crystal, space group, case, method, remark, result
Rh, Fm-3m, "free-standing 0.66 nm thick (111) film, 3 atomic layers", r2SCAN meta-GGA, -, relaxed interlayer distance between layers 1 and 2 from the top 2.135 Å; relaxed interlayer distance between layers 2 and 3 from the top 2.135 Å
Cu(P(CH3)3)* → Cu* + P(CH3)3* over the Al-terminated θ-CuAl2 (001) surface, -, -, RPBE//rev-vdW-DF2, this method puts whole depositions too far uphill; the surface itself rearranges, reaction energy at infinite separation of the adsorbed species 0.70 eV